Calculated properties

DFT-LDA run on cation-deficient wurtzite AlN with 2.08% of cation sites vacant to compensate O on 6.25% of anion sites, (0001) film at +1% biaxial strain, Al47N45O3 cell (remark: not checked against measurements) finished: ε_11^S (static, ⊥ c) = 8.00, static dielectric constant along c at fixed strain = 9.94
r2SCAN+rVV10 run on GaN (wurtzite), Gd content 8.33% of cation sites, (0001) film at +3% biaxial strain, one quasi-random Ga44Gd4N48 cell (remark: not checked against measurements) finished: ε_11^S (static, ⊥ c) = 11.29, static dielectric constant along c at fixed strain = 12.27
DFT-LDA run on AlN (wurtzite), Lu content 50% of cation sites, stress-free, one quasi-random Al24Lu24N48 cell finished: ε_11^S (static, ⊥ c) = 10.32, static dielectric constant along c at fixed strain = 14.63
DFT-LDA run on (Zn, Hf)-codoped w-AlN with Zn on 8.33% and Hf on 8.33% of cation sites, (0001) film at 0% biaxial strain, one quasi-random Al40Zn4Hf4N48 cell (remark: not checked against measurements) finished: ε_11^S (static, ⊥ c) = 8.88, static dielectric constant along c at fixed strain = 11.85
DFT (PBEsol) run on (Be, Ge)-codoped w-AlN with Be on 25% and Ge on 25% of cation sites, stress-free, one quasi-random Al24Be12Ge12N48 cell finished: ε_11^S (static, ⊥ c) = 9.63, static dielectric constant along c at fixed strain = 10.91
DFT (PBEsol) run on (Mg, W)-codoped w-AlN with Mg on 12.5% and W on 4.17% of cation sites, stress-free, one quasi-random Al40Mg6W2N48 cell finished: ε_11^S (static, ⊥ c) = 9.13, static dielectric constant along c at fixed strain = 11.66
r2SCAN+rVV10 run on wurtzite Zn0.67Mg0.33O with S on 2.08% of the anion sites, stress-free, one quasi-random Zn32Mg16O47S cell (remark: not checked against measurements) finished: ε_11^S (static, ⊥ c) = 7.34, static dielectric constant along c at fixed strain = 8.35
DFT-LDA run on GaN (wurtzite), Sc content 25% of cation sites, (0001) film at -1% biaxial strain, one quasi-random Ga36Sc12N48 cell (remark: not checked against measurements) finished: ε_11^S (static, ⊥ c) = 10.47, static dielectric constant along c at fixed strain = 12.32
DFT (PBEsol) run on wurtzite GaN with Zn on 33.3% of the cation sites and Ta on 16.7% of the cation sites, stress-free, one quasi-random Ga24Zn16Ta8N48 cell (remark: not checked against measurements) finished: ε_11^S (static, ⊥ c) = 12.32, static dielectric constant along c at fixed strain = 15.33
r2SCAN+rVV10 run on (Mg, Hf)-codoped w-GaN with Mg on 12.5% and Hf on 12.5% of cation sites, stress-free, one quasi-random Ga36Mg6Hf6N48 cell (remark: not checked against measurements) finished: ε_11^S (static, ⊥ c) = 10.00, static dielectric constant along c at fixed strain = 12.23
hybrid DFT (HSE06) run on wurtzite Al₀.₇₅Sc₀.₂₅N doped with Mg on 12.5% of cation sites and charge-compensated by vacancies on 4.17% of the N sites, stress-free, one quasi-random Al30Sc12Mg6N46 cell finished: ε_11^S (static, ⊥ c) = 9.12, static dielectric constant along c at fixed strain = 13.28
r2SCAN+rVV10 run on (Be, Ti)-codoped w-GaN with Be on 4.17% and Ti on 4.17% of cation sites, stress-free, one quasi-random Ga44Be2Ti2N48 cell (remark: not checked against measurements) finished: ε_11^S (static, ⊥ c) = 9.94, static dielectric constant along c at fixed strain = 11.16
DFT (r2SCAN) run on (Mg, Si)-codoped w-GaN with Mg on 25% and Si on 25% of cation sites, stress-free, one quasi-random Ga24Mg12Si12N48 cell (remark: not checked against measurements) finished: ε_11^S (static, ⊥ c) = 9.44, static dielectric constant along c at fixed strain = 10.29
hybrid DFT (HSE06) run on Mg/O co-substituted wurtzite GaN (8.33% of cation sites Mg, 8.33% of anion sites O), stress-free, one quasi-random Ga44Mg4N44O4 cell (remark: not checked against measurements) finished: ε_11^S (static, ⊥ c) = 9.12, static dielectric constant along c at fixed strain = 10.32
DFT-LDA run on (Li, Ta)-codoped w-AlN with Li on 16.7% and Ta on 16.7% of cation sites, stress-free, one quasi-random Al32Li8Ta8N48 cell finished: ε_11^S (static, ⊥ c) = 10.79, static dielectric constant along c at fixed strain = 31.23
r2SCAN+rVV10 run on wurtzite GaN with Sc on 16.7% of the cation sites, (0001) film at 0% biaxial strain, one quasi-random Ga40Sc8N48 cell (remark: not checked against measurements) finished: ε_11^S (static, ⊥ c) = 10.12, static dielectric constant along c at fixed strain = 11.70